Pt3Au6ZnHg2 (Cmm2), +2% biaxial strain in the (100) plane by HSE06 => density of electronic states g(E) within roughly 0.4 eV on either side of the Fermi level 0.258 states/eV per atom, strain energy 3.898 meV atom⁻¹, average in-plane stress (tensile positive) 1.820 GPa
Pt10CuNi (Imm2) by LDA => net magnetic moment μ 0.11 μB/atom
NbAgCo4 (F-43m) by HSE06 => density of electronic states g(E) within roughly 0.2 eV on either side of the Fermi level 0.604 states/eV per atom, spin polarisation of the electronic states near the Fermi level -51.82 %, largest local magnetic moment (spin contribution) 2.025 μ_B
scheelite-type BaMoO4 (I41/a), +1.6% uniaxial strain along [100] by HSE06+BSE => exciton binding energy (lowest direct state) 2.012 eV, spectral position of the lowest-energy bright exciton 3.870 eV, refractive index n at 589 nm with electron-hole interaction 1.947